Simulation summary

Crystal & Space group & Case & Functional & Remark & Result \\
\hline
abstraction reaction GaF$_{3}$ + H → GaF$_{2}$ + HF in the gas phase & - & - & ωB97M-V//ωB97X-D3(BJ) & this method missed its lab check on activation energies & activation enthalpy at 298 K relative to the separated reactants on the doublet surface 23.6 kJ mol⁻¹ \\
the aqueous reaction Br2 + In(OH)2(AsH2)(H2O) → AsH2Br + InBr(OH)2(H2O) & - & undissociated molecules at 1 mol/L in pure water, no explicit solvent & LC-ωPBE-D3(BJ)/SMD//B3LYP-D4 & checked against only a few measurements & reaction free energy at 25 °C -211.1 kJ mol⁻¹ \\
single substitutional Mg impurity in the surface plane of Cu(100) & - & - & rev-vdW-DF2 & this method missed its lab check on pure metals & energy to replace one copper atom with magnesium using the elemental solids as reservoirs -0.77 eV; segregation energy E$_{seg}$ with respect to the same type of site at a depth of 5.4 Å (negative if this site is favoured) -0.64 eV \\
MoCl$_{4}$* on the Si-terminated hexagonal MoSi$_{2}$(10$\bar{1}$1) surface & - & - & r²SCAN+rVV10//rev-vdW-DF2 & the same calculation in rev-vdW-DF2 missed its lab check on binding energies; the surface itself rearranges; some starts fell apart, so it may be short-lived & Gibbs adsorption energy within the harmonic approximation at 200 °C and 10 Pa -1.02 eV; Gibbs adsorption energy within the harmonic approximation at 300 °C and 10 Pa -0.74 eV; Gibbs adsorption energy within the harmonic approximation at 400 °C and 10 Pa -0.45 eV \\
amorphous In-Zn mixed oxide with a molar In-to-Zn ratio of 1:3 & - & Zn atom (bonded to 4 O; 3.51 Å from the defect) at interstitial H (charge -1; as H on metal; nearest metals Zn at 1.7 Å, Zn at 1.7 Å, In at 2.6 Å, Zn at 2.8 Å and Zn at 3.0 Å) & HSE06 on r²SCAN geometries & such values missed their lab check; a learned potential made the glass; usually not the lowest form at this charge; includes a lasting rearrangement of the glass & ⁶⁷Zn quadrupole coupling C_Q (eQV_zz/h) 12.6 MHz \\
Si(111), with one H on each top Si atom, then modified (added HF: 2.6 per nm²) & - & recoil ejection of SiF3 from the surface, kick along the outward normal to the group SiF3 as a whole, which has 1 Si-Si bond to the surface and whose Si lies 0.65 Å below the highest atom, 1.15 nm² cell at 0 K & r²SCAN+rVV10 on r²SCAN geometries & the same calculation in r2SCAN missed its lab check on differences between elements' cohesive energies & frozen-fragment dissociation energy for loss of neutral SiF$_{3}$ 3.43 eV \\
the gas-phase dissociative ionization e⁻ + CoF2(OH) → CoF(OH) + F⁺ + 2 e⁻ & - & - & CCSD(T)//ωB97X-D3(BJ) & not checked against measurements & thermochemical threshold at 0 K 20.66 eV \\
the gas-phase dissociation SnMe3(OPh) → SnMe2(OPh) + CH3 & - & - & PBE0-D3(BJ)//ωB97X-D3(BJ) & not checked against measurements & bond cleavage energy at 0 K 2.84 eV \\
the gas-phase dissociation SnH3(NHMe)⁻ → SnH2(NHMe) + H⁻ & - & - & ωB97M-V//ωB97X-D3(BJ) & not checked against measurements; the ion is at best metastable & ΔE$_{diss}$(0 K) 1.97 eV \\
L12 Al3Sc(111) / Si-terminated fluorite NiSi2(111) junction & - & stacking from bottom to top, 3:7 coincidence cell, strain ≤ 0.3%, close-packed rows rotated by 11° from one crystal to the next & r2SCAN & an idealized interface & interlayer spacing (between the lower Al3Sc and the upper NiSi2) 2.16 Å; minimum Al–Si separation between the underlying Al$_{3}$Sc and the overlying NiSi$_{2}$ 2.49 Å; minimum Al–Ni separation between the underlying Al$_{3}$Sc and the overlying NiSi$_{2}$ 2.96 Å; minimum Sc–Si separation between the underlying Al$_{3}$Sc and the overlying NiSi$_{2}$ 2.57 Å; minimum Sc–Ni separation between the underlying Al$_{3}$Sc and the overlying NiSi$_{2}$ 2.97 Å \\
dissociation of gas-phase SbBr$_{2}$⁺ into SbBr⁺ and Br & - & - & ωB97M-V//ωB97X-D3(BJ) & not checked against measurements & ΔE$_{diss}$(0 K) 2.66 eV \\
zinc blende silicon carbide & - & interstitial silver atom, in the lowest-energy configuration along its migration path & PBEsol & a rival form or path lies close; not checked against measurements & relaxation volume ΔV$_{rel}$ of the +1 charge state, Fermi energy at the valence band edge 19.6 Å^3; relaxation volume in charge state +1 with the Fermi level at the conduction band minimum 18.9 Å^3 \\
one tungsten atom incorporated on the silicon sublattice of CoSi$_{2}$ at 3.8 Å below the Co/Si-terminated (110) face & - & - & rev-vdW-DF2 & this method missed its lab check on pure metals & energy to replace one silicon atom with tungsten using the elemental solids as reservoirs 1.02 eV \\
the reactant complex of the gas-phase reaction Si(OCH3)3(CH2CH2CH3) + B(OH)(OSiH3)2 → Si(OCH3)2(CH2CH2CH3)(OB(OSiH3)2) + CH3OH & - & singlet; second reactant: a molecular model of boron's hydroxyl; surface modeled: silica & PW6B95-D3(BJ)//ωB97X-D3(BJ) & not checked against measurements & enthalpy at 298 K with respect to the infinitely separated reactants -33.6 kJ mol⁻¹ \\
hydroxylated m-ZrO$_{2}$($\bar{1}$11) surface (4.5 bridging OH/nm²) & - & reaction O-H* + Hf(MeCp)2Me(OMe) → O-Hf(MeCp)2(OMe)* + CH4 (Hf(MeCp)2Me(OMe) = methoxo(methyl)bis(methylcyclopentadienyl)hafnium), slab cell with a surface area of 1.33 nm² & r²SCAN+rVV10 & other bonds change too & d$_{TS}$(H–C) of the bond formed in the reaction 1.49 Å; d$_{TS}$(Hf–O) of the bond formed in the reaction 2.06 Å; d$_{TS}$(O–H) of the bond cleaved in the reaction 1.15 Å; d$_{TS}$(Hf–C) of the bond cleaved in the reaction 2.64 Å; TS imaginary frequency (lower bound) 994 cm⁻¹ \\
gaseous ZnEtCl & - & name: chloro(ethyl)zinc & B2GP-PLYP-D3(BJ)//ωB97X-D3(BJ) & - & first vertical ionization energy 10.21 eV \\
oxygen vacancy near the a-SiO$_{2}$/a-InGaZnO$_{4}$ interface (model 2) & - & interface 1, depth 3.2 Å into a-InGaZnO$_{4}$, CN(Ga) = 2, CN(Zn) = 1 & HISS & one site in one model; a metastable level in HSE06; the glass itself may hold the carrier; a nearby site is lower; a lower state of another sort isn't counted; not converged with the cell's size; a lower structure may be missing; the same calculation in HSE06 missed its lab check & +2/+1 CTL referenced to the VBM of amorphous InGaZnO$_{4}$ 2.82 eV \\
reaction Ni(acac)* → Ni* + acac* on Al/Ni-terminated NiAl(110) precovered with 12.8 Al per nm² & - & 0.94 nm² cell, acac: acetylacetonate & r²SCAN+rVV10//rev-vdW-DF2 & the same calculation in rev-vdW-DF2 missed its lab check on clean surfaces' barriers; the surface itself rearranges & reverse E$_{a}$ relative to isolated adsorbed products 1.06 eV \\
V$_{3}$CP & Cmcm & r2SCAN-relaxed structure, a < c < b & HSE06 + Boltzmann transport with a constant relaxation time & the same calculation in r2SCAN missed its lab check on Hall coefficients for a constant mean free path; so anisotropic that a polycrystal's value can lie far from the mean & normal Hall coefficient at 295 K (low field along a, negative for n-type conduction) -4.52 ×10⁻¹⁰ m³/C; normal Hall coefficient at 295 K (low field along b, negative for n-type conduction) -1.72 ×10⁻¹⁰ m³/C; R$_{H}$ (ordinary, B → 0, B ∥ c, T = 295 K, negative if electron-like) -1.60 ×10⁻¹⁰ m³/C; direction-averaged ordinary low-field Hall coefficient R$_{H}$ at 295 K (negative for electrons) -2.61 ×10⁻¹⁰ m³/C \\
hydroxylated α-cristobalite SiO$_{2}$(101) (single silanols, 4.9 OH/nm²) & - & band of the Hf-Cl stretch of Cl bonded to Hf (one mode per cell) at the reacting site after the step O-HfCl3* + NH3 → O-HfCl2(NH2)* + HCl (earlier: HfCl4 binds at O-H and loses Cl as HCl), A$_{cell}$ = 1.6 nm² & PBEsol & the product may have lower forms & mean bond distance of the stretching bonds 2.324 Å \\
ordered Mg$_{0.5}$Zn$_{0.5}$Ag & Fm$\bar{3}$m & - & HSE06 & not checked against measurements & ballistic conductance per unit area across the (001) plane 0.853 ×10¹⁵ S/m²; ballistic conductance per unit area across the (110) plane 0.838 ×10¹⁵ S/m²; ballistic conductance per unit area across the (111) plane 0.879 ×10¹⁵ S/m²; direction-averaged specific Sharvin conductance 0.855 ×10¹⁵ S/m² \\
CaF2 & Fm-3m & O on F's site next to interstitial H, in its lowest form at each charge & HSE06 & the pair may not be bound; the supercell may bias an open shell's anisotropy; not checked against measurements & ε(+2/+1) − E$_{VBM}$ at ΔV/V = -1.5% (hydrostatic) 1.197 eV; ε(+2/+1) − E$_{VBM}$ at ΔV/V = +1.5% (hydrostatic) 1.349 eV; charge transition level ε(+2/+1) relative to the VBM at -2% biaxial strain in the (001) plane, most favorable defect orientation 1.012 eV; charge transition level ε(+2/+1) relative to the VBM at +2% biaxial strain in the (001) plane, most favorable defect orientation 1.311 eV; (+2/+1) charge transition level above the VBM at -1% strain under uniaxial stress along [110], most favorable defect orientation 1.225 eV; (+2/+1) charge transition level above the VBM at +1% strain under uniaxial stress along [110], most favorable defect orientation 1.264 eV \\
gaseous Se(OEt)2 & - & name: diethoxoselenium & ωB97M-V//ωB97X-D3(BJ) & not checked against measurements & first vertical ionization energy 8.48 eV; first adiabatic ionization energy 8.02 eV; EA_adiab 0.78 eV \\
Au_2 cluster on the clean AlN(10$\bar{1}$0) surface & - & minimum-energy configuration found, non-reacted with the surface & r²SCAN+rVV10 & this method missed its lab check & cluster binding energy per atom vs. separated adatoms on the surface (positive = bound) 0.61 eV; energy required to detach a single atom from the cluster onto the bare surface as an isolated adatom 1.22 eV; energy per metal atom referenced to the bulk phase of the metal 0.78 eV; energy released per atom on forming the adsorbed cluster from free gas-phase atoms (positive if exothermic) 3.04 eV \\
pyrite-type palladium diantimonide & - & r2SCAN-optimized geometry & LAK + Boltzmann transport with a constant mean free path & the same calculation in r2SCAN missed its lab check & low-field Hall coefficient R$_{0}$ at T = 295 K 8.39 ×10⁻¹⁰ m³/C \\
unimolecular gas-phase decomposition of AlH$_{3}$(OH$_{2}$) to AlH$_{3}$ + H$_{2}$O & - & - & PBE0-D3(BJ)//ωB97X-D3(BJ) & not checked against measurements & bond cleavage energy at 0 K 0.76 eV \\
gas-phase dissociative electron attachment e⁻ + n-C3F7 → C2F4⁻ + CF3 & - & parent molecule: heptafluoropropyl radical & ωB97M-V//ωB97X-D3(BJ) & not checked against measurements & thermochemical threshold at 0 K 1.82 eV \\
the aqueous cleavage of the Si-O bond of SiF3-OSi(OH)3 (a cluster model of SiO2) by NH2OH (by its O) & - & 3 further explicit waters, etchant at 1 mol/L, associative path & r²SCAN-D4/SMD//B3LYP-D4 & this method missed its lab check & complexation free energy at 25 °C (reactant complex minus separated reactants) 1.8 kJ mol⁻¹; activation free energy ΔG‡ from the isolated reactants to TS1 at 25 °C (H transfer with formation of the Si-O bond) 10.1 kJ mol⁻¹; Gibbs free energy of the first intermediate (adduct) relative to the separated reactants at 25 °C -29.6 kJ mol⁻¹; Gibbs free energy of TS2 (Si–O bond formation) relative to the separated reactants at 25 °C -3.1 kJ mol⁻¹; free energy of intermediate 2 (an adduct) with respect to the isolated reactants at 25 °C -19.3 kJ mol⁻¹; Gibbs free energy of the third transition state (Si–O cleavage with 2 H transfers) relative to the separated reactants at 25 °C 10.7 kJ mol⁻¹ \\
a-Si$_{3}$N$_{4}$ slab terminated by NH$_{2}$ (4.3 nm⁻²) and NH (4.3 nm⁻²) & - & reaction Mo(PhEt)2 → Mo(PhEt)* + PhEt (Mo(PhEt)2 = bis(ethylbenzene)molybdenum), slab cell with a surface area of 1.16 nm² & HSE06-D3(BJ)//r²SCAN+rVV10 & r2SCAN+rVV10 missed its lab check on barriers; a lower path may exist; crowded by its periodic images; from a constrained structure, not a true saddle; its edge-sharing tetrahedra may be unusually reactive; one patch of a glass that a learned potential made; the slab has a lower form & activation energy E$_{a}$ referenced to the adsorbed state 1.87 eV \\
gas-phase reaction GeH3(iPr) → GeH4 + propene & - & - & ωB97M-V & - & size of the imaginary frequency along the reaction coordinate at the transition state 1239 cm⁻¹; internuclear distance of the partially broken C-H bond in the activated complex 1.362 Å; internuclear distance of the partially broken Ge-C bond in the activated complex 2.284 Å; forming Ge-H bond length in the transition state 1.721 Å \\
Na$_{2}$Si$_{2}$O$_{5}$ in non-crystalline form & - & reaction Na-O + H2O → Na-OH + H-O of one molecule with one Na-O bond, at one typical 2.2 Å bond of the attacked NaO6 unit, leaving-group O attached to 1 Si and 3 Na, its other bonds at 93°, 103° and 124° to this one & PBE0-D3(BJ) on r²SCAN+rVV10 geometries & the same calculation in r2SCAN+rVV10 missed its lab check on reaction energies; a learned potential made the glass; other bonds change too; the search is unsure in glasses with a metal; the attacked bond doesn't fully break & overall reaction energy from the free gas molecule and guest-free glass to the product (negative if downhill) 0.12 eV \\
organosilicate glass (SiCOH) with CH3/Si = 2/3 (Si$_{27}$C$_{18}$O$_{45}$H$_{54}$ model) & - & reaction Si-CH3 + HCl → Si-Cl + CH4 of one molecule with one Si-CH3 bond, for one representative 1.84 Å Si–C bond, attacked Si coordinated by 3 O and 1 C, leaving C by 3 H and 1 Si, at 107°, 112° and 113° to the breaking bond & r²SCAN+rVV10 & this method missed its lab check on reaction energies; the glass is a bond-switching model & net reaction energy (zero at infinitely separated molecule and glass, byproduct evolved as free gas, exothermic negative) -1.05 eV \\